First-principles data

- bilayer MoSSe in AbA/AbA stacking with the S planes facing (bottom layer Se-Mo-S, top layer S-Mo-Se, read upward), under +4% biaxial strain, stacking listed bottom to top, anions in uppercase: rev-vdW-DF2 (remark: not checked against measurements; sensitive to the choice of valence shells) stacking energy relative to AbA BcB 90.12 meV per unit cell, distance from the top atomic plane of the lower layer to the bottom atomic plane of the upper layer 3.606 Å